{"compound": "clean (111) surface of iridium", "system": "surface Ir atom (bonded to 9 Ir, and to O of the adsorbate; level with the adsorbate-free surface's top heavy atom) beside intact adsorbed MeOH, coverage 0.98 per nm²", "method": "RPBE ΔSCF on r²SCAN+rVV10 geometries", "iridium 4f7/2 electron binding energy below the Fermi level after calibration against a single experimental peak [eV]": 60.64, "XPS chemical shift of Ir 4f7/2 from the substrate component [eV]": -0.17}